Simulation summary

r²SCAN with semicore states run on a-InGaZnO4 (cooling rate 3 K/ps), O atom (bonded to 1 In, 1 Ga and 1 Zn at 1.87 to 2.09 Å), defect-free, quenched sample 7 (remark: such values missed their lab check; a learned potential made the glass) finished: oxygen-17 quadrupolar coupling C_Q = 4.38 MHz